Simulation summary

| compound | space group | system | experimental value | functional | remark | result |
|---|---|---|---|---|---|---|
| WMoIrRh | Pmmm | neutral Ir vacancy, 32-atom cell, from the pure elements | - | PET-OMat-S (machine-learned potential) | - | E_f 3.7 eV |
| TiAuZn2 (110) | F-43m, #216 | 6.6 Å slab | - | r2SCAN+SOC | doubtful: it includes the strain energy of another functional's geometry | surface energy γ 1.4 J m⁻² |
| ZrW2Cr3N6 | P312, #149 | - | - | DFT-r2SCAN | - | N(E) within ~0.4 eV of EF 0.377 states/eV per atom; degree of spin polarisation around EF 47.68 %; maximum atom-resolved spin moment 2.225 Bohr magnetons |
| zinc-blende CdS | F-43m | - | electronic permittivity = 5.27 (zincblende), refractive index = 2.5 (hawleyite, at 589 nm) | DFT (LDA) | doubtful | average high-frequency dielectric constant 6.854; directionally averaged long-wavelength refractive index 2.618 |